Simulation summary

Q: What does PBEsol give for YInGa2Al2As6 in Cm?
A: The E$_{form}$ is -0.4 eV atom⁻¹.

Task: estimate the r²SCAN result for SrFe2ZrO6 in P4/mmm (remark: doubtful: it includes the strain energy of another functional's geometry).
Answer: E$_{form}$ -2.2 eV atom⁻¹

Q: What does WC give for A15 Nb3Ge in Pm-3n (remark: doubtful: it includes the strain energy of another functional's geometry)?
A: The E$_{form}$ is -0.3 eV atom⁻¹.

Task: estimate the LDA result for GaCe$_3$ in Pm$\bar{3}$m.
Answer: E$_{form}$ -0.2 eV atom⁻¹

Q: What does PBEsol give for NbMgPBr in Pmm2?
A: The E$_{form}$ is -0.1 eV atom⁻¹.

Task: estimate the rSCAN result for α-InCuSe$_2$ (remark: doubtful: it includes the strain energy of another functional's geometry).
Answer: E$_{form}$ -0.6 eV atom⁻¹
Measurements on InCuSe2 (I-42d) find a formation enthalpy of -200 kJ/mol, or -0.52 eV/atom.

Q: What does PET-MAD-S 1.6 (machine-learned potential) give for TaSF$_2$ in P4/mmm?
A: The E$_{form}$ is -2.2 eV atom⁻¹.

Task: estimate the revTPSS result for WMoB in P3m1 (remark: doubtful: it includes the strain energy of another functional's geometry).
Answer: E$_{form}$ -0.2 eV atom⁻¹

Q: What does PBEsol give for AuIr$_2$Mn in Pmm2 (remark: not the ground state; doubtful: it includes the strain energy of another functional's geometry)?
A: The E$_{form}$ is 0.2 eV atom⁻¹.

Task: estimate the PBEsol result for alpha-Hg2MoO4 in C2/c (remark: doubtful: it includes the strain energy of another functional's geometry).
Answer: E$_{form}$ -1.2 eV atom⁻¹

Task: estimate the PBEsol result for GaGe$_2$BiSe$_5$ in P3m1 (remark: doubtful: it includes the strain energy of another functional's geometry).
Answer: E$_{form}$ -0.3 eV atom⁻¹

Q: What does r²SCAN give for ordered Ta$_{0.375}$Nb$_{0.625}$N in P3m1?
A: The E$_{form}$ is -1.4 eV atom⁻¹.

Task: estimate the LDA result for CoAgO4 in Amm2 (remark: doubtful: it includes the strain energy of another functional's geometry).
Answer: E$_{form}$ -0.4 eV atom⁻¹

Task: estimate the PBEsol result for NiPtSi in Pm.
Answer: E$_{form}$ -0.7 eV atom⁻¹

Task: estimate the MACE-MPA-0 (machine-learned potential) result for CdPbS$_2$ in R$\bar{3}$m.
Answer: E$_{form}$ -0.5 eV atom⁻¹

Task: estimate the PBEsol result for ordered GaP$_{0.25}$As$_{0.75}$ in P$\bar{4}$m2.
Answer: E$_{form}$ -0.3 eV atom⁻¹